r²SCAN predicts that Ti5Zn4Al [P4/mmm] has a volume scaling exponent of the magnetic moment of 0.79 and a bulk modulus −V(∂P/∂V) of 116 GPa.

r2SCAN+U predicts that Ca5Co2Sc2O12 [C2] has a volume scaling exponent of the magnetic moment of 0.90 and a bulk modulus −V(∂P/∂V) of 113 GPa.